Formula; Symmetry; Functional; Result
K₂AlF₅·H₂O; #63; DFT (r2SCAN); "main component Vzz of the EFG tensor at H 3.73 ×10²¹ V/m²; EFG asymmetry parameter η at the H site 0.11; absolute value of the nuclear quadrupole coupling constant of hydrogen 0.258 MHz; frequency of the uppermost H NQR line 0.200 MHz"
AgBa₄; #221; DFT (r2SCAN); main component Vzz of the EFG tensor at Ag 0.00 ×10²¹ V/m²
Hf₅MgN₆; #12; DFT (r2SCAN); "main component Vzz of the EFG tensor at Mg -0.15 ×10²¹ V/m²; EFG asymmetry parameter η at the Mg site 0.21; absolute value of the nuclear quadrupole coupling constant of magnesium 0.738 MHz; frequency of the uppermost Mg NQR line 0.220 MHz"
Ga₅GePt₃; #15; DFT (r2SCAN); "main component Vzz of the EFG tensor at Ge -1.20 ×10²¹ V/m²; EFG asymmetry parameter η at the Ge site 0.72; absolute value of the nuclear quadrupole coupling constant of germanium 5.70 MHz; frequency of the uppermost Ge NQR line 0.909 MHz"
CCeFN₂; #63; DFT (r2SCAN); "main component Vzz of the EFG tensor at C -4.19 ×10²¹ V/m²; EFG asymmetry parameter η at the C site 0.02; main component Vzz of the EFG tensor at N 1.01 ×10²¹ V/m²; EFG asymmetry parameter η at the N site 0.77; absolute value of the nuclear quadrupole coupling constant of nitrogen 0.499 MHz; frequency of the uppermost N NQR line 0.470 MHz"
CuSe₃Te; #2; r2SCAN+rVV10; "main component Vzz of the EFG tensor at Cu 5.10 ×10²¹ V/m²; EFG asymmetry parameter η at the Cu site 0.91; absolute value of the nuclear quadrupole coupling constant of copper 27.1 MHz; frequency of the uppermost Cu NQR line 15.3 MHz; main component Vzz of the EFG tensor at Te 28.3 ×10²¹ V/m²; EFG asymmetry parameter η at the Te site 0.67"
Ir₄LaSr; #216; DFT (r2SCAN); "main component Vzz of the EFG tensor at Sr 0.00 ×10²¹ V/m²; main component Vzz of the EFG tensor at La 0.00 ×10²¹ V/m²"
Y2Pd3AuAl4; P-4m2; DFT (r2SCAN); "main component Vzz of the EFG tensor at Y 3.22 ×10²¹ V/m²; EFG asymmetry parameter η at the Y site 0.14"
AgGa₃Sc₆; #11; DFT (r2SCAN); "main component Vzz of the EFG tensor at Ag -3.91 ×10²¹ V/m²; EFG asymmetry parameter η at the Ag site 0.87"
CaLaSe₂; #141; r2SCAN+rVV10; "main component Vzz of the EFG tensor at Ca -0.77 ×10²¹ V/m²; EFG asymmetry parameter η at the Ca site 0.00; absolute value of the nuclear quadrupole coupling constant of calcium 0.756 MHz; frequency of the uppermost Ca NQR line 0.162 MHz; main component Vzz of the EFG tensor at La 2.01 ×10²¹ V/m²; EFG asymmetry parameter η at the La site 0.00"
AlNi₂O₇Sr₂Y; #46; r2SCAN+U; "main component Vzz of the EFG tensor at Sr 3.81 ×10²¹ V/m²; EFG asymmetry parameter η at the Sr site 0.67; absolute value of the nuclear quadrupole coupling constant of strontium 28.1 MHz; frequency of the uppermost Sr NQR line 4.51 MHz; main component Vzz of the EFG tensor at Y -3.87 ×10²¹ V/m²; EFG asymmetry parameter η at the Y site 0.07"
RaAg2SnS4; I222; r2SCAN+rVV10; "main component Vzz of the EFG tensor at Ag -15.8 ×10²¹ V/m²; EFG asymmetry parameter η at the Ag site 0.39; main component Vzz of the EFG tensor at Ra 6.28 ×10²¹ V/m²; EFG asymmetry parameter η at the Ra site 0.91; main component Vzz of the EFG tensor at Sn 0.27 ×10²¹ V/m²; EFG asymmetry parameter η at the Sn site 0.17"
BaCaMnS₃; #62; DFT (r2SCAN); "main component Vzz of the EFG tensor at Ba 9.30 ×10²¹ V/m²; EFG asymmetry parameter η at the Ba site 0.85; absolute value of the nuclear quadrupole coupling constant of barium 53.1 MHz; frequency of the uppermost Ba NQR line 29.5 MHz; main component Vzz of the EFG tensor at Ca -0.65 ×10²¹ V/m²; EFG asymmetry parameter η at the Ca site 0.29"
Y4Mo2Al3C3; C2/c; DFT (r2SCAN); "main component Vzz of the EFG tensor at Mo 7.17 ×10²¹ V/m²; EFG asymmetry parameter η at the Mo site 0.84; absolute value of the nuclear quadrupole coupling constant of molybdenum 3.81 MHz; frequency of the uppermost Mo NQR line 1.03 MHz"
In₂YZr; #47; DFT (r2SCAN); "main component Vzz of the EFG tensor at In -14.2 ×10²¹ V/m²; EFG asymmetry parameter η at the In site 0.02; absolute value of the nuclear quadrupole coupling constant of indium 266 MHz; frequency of the uppermost In NQR line 44.3 MHz"
Hf₂ScZr₃; #189; DFT (r2SCAN); "main component Vzz of the EFG tensor at Sc 2.69 ×10²¹ V/m²; EFG asymmetry parameter η at the Sc site 0.00; absolute value of the nuclear quadrupole coupling constant of scandium 14.3 MHz; frequency of the uppermost Sc NQR line 3.06 MHz; main component Vzz of the EFG tensor at Hf 9.37 ×10²¹ V/m²; EFG asymmetry parameter η at the Hf site 0.00"
Ag₃AlS₃; #14; DFT (r2SCAN); "main component Vzz of the EFG tensor at Al -1.34 ×10²¹ V/m²; EFG asymmetry parameter η at the Al site 0.96; absolute value of the nuclear quadrupole coupling constant of aluminum 4.74 MHz; frequency of the uppermost Al NQR line 1.26 MHz"
AgCoF₃; #167; r2SCAN+U; "main component Vzz of the EFG tensor at F 6.33 ×10²¹ V/m²; EFG asymmetry parameter η at the F site 0.29"
Br₃Cl₂I; #15; r2SCAN+rVV10; "main component Vzz of the EFG tensor at I -115 ×10²¹ V/m²; EFG asymmetry parameter η at the I site 0.22; absolute value of the nuclear quadrupole coupling constant of iodine 1906 MHz; frequency of the uppermost I NQR line 566 MHz; main component Vzz of the EFG tensor at Cl -19.8 ×10²¹ V/m²; EFG asymmetry parameter η at the Cl site 0.92"
AgCa₄Rh₂; #139; DFT (r2SCAN); "main component Vzz of the EFG tensor at Ag 5.80 ×10²¹ V/m²; EFG asymmetry parameter η at the Ag site 0.00"
AlC₂SbTi₄; #187; DFT (r2SCAN); "main component Vzz of the EFG tensor at Sb -26.6 ×10²¹ V/m²; EFG asymmetry parameter η at the Sb site 0.00; absolute value of the nuclear quadrupole coupling constant of antimony 350 MHz; frequency of the uppermost Sb NQR line 105 MHz"
FeGaNNi₂; #123; DFT (r2SCAN); "main component Vzz of the EFG tensor at Fe -4.32 ×10²¹ V/m²; EFG asymmetry parameter η at the Fe site 0.00; main component Vzz of the EFG tensor at Ni 2.31 ×10²¹ V/m²; EFG asymmetry parameter η at the Ni site 0.72; absolute value of the nuclear quadrupole coupling constant of nickel 9.04 MHz; frequency of the uppermost Ni NQR line 4.89 MHz"
AlCuTi; #63; DFT (r2SCAN); "main component Vzz of the EFG tensor at Ti 1.29 ×10²¹ V/m²; EFG asymmetry parameter η at the Ti site 0.47; absolute value of the nuclear quadrupole coupling constant of titanium 7.73 MHz; frequency of the uppermost Ti NQR line 1.62 MHz; main component Vzz of the EFG tensor at Cu -0.31 ×10²¹ V/m²; EFG asymmetry parameter η at the Cu site 0.57"
Ba2Eu3Cu2Mn2O12; I4/mmm; r2SCAN+U; "main component Vzz of the EFG tensor at Ba 6.45 ×10²¹ V/m²; EFG asymmetry parameter η at the Ba site 0.21; absolute value of the nuclear quadrupole coupling constant of barium 36.8 MHz; frequency of the uppermost Ba NQR line 18.5 MHz; main component Vzz of the EFG tensor at Cu -9.32 ×10²¹ V/m²; EFG asymmetry parameter η at the Cu site 0.06"